Simulation summary

According to HSE06, Cr on Ge's site in rutile GeO2 (P42/mnm) (charge -1, spin 3/2, about D2h symmetry, nucleus: Ge with 6 O at 1.86 to 1.94 Å, 3.41 Å from the atom with the most spin, mean of 4 alike) has a ⁷³Ge quadrupolar coupling constant of 12.1 MHz, a quadrupolar asymmetry parameter η_Q of 0.26, a net unpaired spin inside the atomic Voronoi polyhedron of 0.002 electrons, an integrated s spin density inside the atomic PAW sphere of 0.001 electrons and a p contribution to the site's PAW-sphere spin magnetisation of 0.001 electrons.